First-principles data

formula	symmetry	theory	net magnetic moment [μB/atom]
AlSiTe3	P-31m	r2SCAN+rVV10	0.00
Ti4Th3La5N14	P4mm	r2SCAN	0.00
Pd10Ni8Ti4ScLu	P4mm	r2SCAN	0.00
PbAuPd2	P4/mmm	r2SCAN	0.00
Sn2(BF4)F3	Pnma	r2SCAN+rVV10	0.00
Ru2WSc	Fm-3m	r2SCAN	0.00
ZrGaAl2	I4/mmm	r2SCAN	0.00
HfInCsBr6	F-43m	r2SCAN+rVV10	0.00